Formula & Symmetry & Case & Theory & Result \\
\hline
CeCuOTe (100) surface & P4/nmm & film 12.1 angstroms in thickness & optPBE-vdW & work function 2.8 eV \\
Cd2Pb2PAs3 & C2 & - & r2SCAN & bulk modulus 51 GPa \\